ωB97X-D3(BJ) run on the product complex of the gas-phase ligand exchange RhF6 + AlH3 → RhHF5 + AlH2F, quartet finished: length of the Rh–F bond that is cleaved in the reaction = 3.97 Å, Rh–F Mayer BO (bond cleaved in the reaction) = 0.00, length of the Al–H bond that is cleaved in the reaction = 4.23 Å, Al–H Mayer BO (bond cleaved in the reaction) = 0.00, distance between the Rh and H atoms that become bonded in the reaction = 1.51 Å, Mayer bond order of the Rh–H bond formed in the reaction = 0.88
ωB97X-D3(BJ) run on gaseous RhF3⁺, doublet, cation of: rhodium trifluoride (remark: a ground state's spin is unsure) finished: distance from central Rh to ligand F = 1.755 Å, F–Rh–F angle = 120 °
ωB97X-D3(BJ) run on RhF5···HF complex in the exit channel of the gas-phase abstraction reaction between RhF6 and atomic hydrogen, triplet finished: length of the Rh–F bond that is cleaved in the reaction = 2.17 Å, Rh–F Mayer BO (bond cleaved in the reaction) = 0.31, distance between the H and F atoms that become bonded in the reaction = 0.95 Å, Mayer bond order of the H–F bond formed in the reaction = 0.89